| formula | system | theory | remark | local s spin magnetization inside the PAW sphere [electrons] | atomic p spin population (PAW sphere) [electrons] | spin-up minus spin-down d occupation in the atom's PAW sphere [electrons] |
|---|---|---|---|---|---|---|
| amorphous InGaZnO4 of low density (4.75 g/cm³) | Zn atom (neighbours O at 1.86, 1.88 and 1.91 Å; nearest metal Ga at 3.06 Å; 4.64 Å from the defect) at an O vacancy holding two H (charge +1; as H2; the missing O was bonded to 1 Ga and 2 Zn; nearest metals Ga at 1.8 Å, Zn at 2.6 Å, Zn at 2.8 Å, In at 3.1 Å and Ga at 3.7 Å) | HSE06 on r2SCAN geometries | a learned potential made the glass; the structure isn't a minimum in HSE06; this form is never the stable one in HSE06 | 0.004 | 0.003 | 0.001 |